{"formula": "AlAgMo2O8", "sg": "P-3m1", "case": "using the ScAgMo2O8 cell parameters", "xc": "r²SCAN", "remark": "doubtful", "hole conductivity effective mass (directional harmonic mean) [m_0]": 6.663}
{"formula": "Mn3FeNi2", "sg": "P4/mmm", "xc": "MEAM (force field)", "atomic volume [Å3/atom]": 12}
{"formula": "WCu2Al", "sg": "P4/mmm", "xc": "r²SCAN", "frequency of the lowest Γ-point optical mode (negative values denote imaginary frequencies) [1/cm]": 130.9}
{"formula": "MnSnS3", "sg": "P21/m", "case": "AFM stacking of FM (010) layers", "xc": "HSE", "calculated band gap [eV]": 0.4}
{"formula": "CoPd4In", "sg": "Cmmm", "case": "using the AuPd4In cell parameters", "xc": "r²SCAN", "magnetization M [μB per atom]": 0.4}
{"formula": "Tl2Ti2O7", "sg": "C2/m", "case": "on the lattice of In2Ti2O7", "xc": "HSE06+BSE", "index of refraction at 589 nm (excitons included)": 2.305}
{"formula": "Ba2CaSeO6", "sg": "Fm-3m", "xc": "r²SCAN", "atomic volume [Å3/atom]": 14}
{"formula": "Nb10Pb7", "sg": "P-31m", "xc": "PET-MAD-S 1.6 (machine-learned potential)", "atomic volume [Å3/atom]": 21}